Task: estimate the rev-vdW-DF2 result for the band of the antisymmetric Mo-Cl stretch of Cl bonded to Mo and Ru (one mode per cell) at the reacting site after the step MoCl4* → MoCl3* + Cl* (earlier: MoCl5 dissociates at its bond to Cl) on clean Ru(0001) surface (1.0 nm² cell) (remark: not checked against measurements; the product may have lower forms).
Answer: infrared intensity per cell for polarization perpendicular to the surface 0.9 km/mol

Task: estimate the PBEsol result for the band of the umbrella of CH3 bonded to Si (3 modes per cell) at the reacting site after the step SiMe3(NMe2) → SiMe3* + NMe2* on clean (-111) surface of ZrO₂ in the monoclinic phase (1.3 nm² cell) (remark: not checked against measurements; the product may have lower forms).
Answer: infrared intensity per cell for polarization perpendicular to the surface 16 km/mol